DFT results

ordered TlIn0.25Ga0.75Se2 [P-42m]; DFT-r2SCAN; theoretical density: 6.751 g/cm³; mean nearest-neighbour distance: 2.665 Å; length of lattice vector a: 8.149 Å; cell parameter along the c axis: 6.569 Å; mean bond length at the In site for 4-fold coordination: 2.603 Å; mean bond length at the Ga site for 4-fold coordination: 2.447 Å
MoSSe [Pm], two-dimensional crystal, 1L; PBE0@PBE (remark: doubtful); E_vac − E_CBM: 3.6 eV
Sn2CGe [R3m], neutral Ge vacancy (VGe), 28 atoms/cell; DFT-PBE; mean outward NN displacement Δr around the defect: -0.360 Å; maximum host-atom displacement Δr_max: 0.438 Å
theta-TaN(11-20) surface, 5.9 Å thin film; WC; density of states within about 0.2 eV of the Fermi energy: 0.572 states/eV per atom